DFT results

At the transition-state theory on optB88-vdW//r2SCAN+rVV10 (no better than guessing on published processes) level, the initial uptake of MoCl5 after the inhibitor butanal (100 Pa; a full layer wherever it stays) on bare TiN(100) versus amorphous SiO2 with 4.1 OH per nm² (precursor at 10 Pa) (remark: r2SCAN+rVV10 missed its lab check on sticking probabilities; first steps on ideal surfaces, not a film's selectivity; one patch of a glass that a learned potential made; the limits are for a further step that takes 1 s or no time; the slab has a lower form; this approach missed its lab check on selectivity; uptake on SiO2 may be too low; uptake on TiN(100) is rough) shows a lower bound on log₁₀(r_TiN(100)/r_SiO2) at 250 °C of -8.1, a lower bound on log₁₀(r_TiN(100)/r_SiO2) at 400 °C of -7.0, a lower bound on log₁₀(r_TiN(100)/r_SiO2) at 550 °C of -5.9, an upper bound on log10(r_TiN(100)/r_SiO2) at 250 °C of -0.2, an upper bound on log10(r_TiN(100)/r_SiO2) at 400 °C of -0.9 and an upper bound on log10(r_TiN(100)/r_SiO2) at 550 °C of -1.2.